First-principles data

| Compound | Space group | Functional | Result |
|---|---|---|---|
| K3Na3CdCl8 | R-3m | r2SCAN+rVV10 | quadrupole coupling size (Na) 0.677 MHz; highest NQR line (Na) 0.341 MHz; field gradient Vzz (Cd) 1.23 ×10²¹ V/m²; field gradient's asymmetry (Cd) 0.00 |
| Cs2AgLuCl6 | Fm-3m | r2SCAN+rVV10 | band centre from the valence band top (filled shells, Lu 4f) -3.49 eV; electrons per atom (filled shells, Cl 3p) 5.6; band centre from the valence band top (filled shells, Cl 3p) -2.27 eV |